First-principles data

interstitial H near the interface of amorphous SiO2 on amorphous InGaZnO4, 1.9 Å into the amorphous InGaZnO4 from interface 2, bonded to 1 O at charge +1, bonded to 1 Zn at charge -1; TASK (remark: one site in one model; a metastable level in HSE06; the glass itself may hold the carrier; the H stays a proton, with its electrons on the stack's own atoms; the same calculation in HSE06 missed its lab check); 0/-1 trap level above the valence band edge of amorphous InGaZnO4 1.56 eV
indium substituting for aluminum near the interface of amorphous Al2O3 on amorphous InGaZnO4, 0.2 Å from interface 1 in a-InGaZnO4, coordinated by 5 O; r2SCAN meta-GGA (remark: one site in one model; the same calculation in HSE06 missed its lab check); +2/0 trap level above the valence band edge of amorphous InGaZnO4 0.28 eV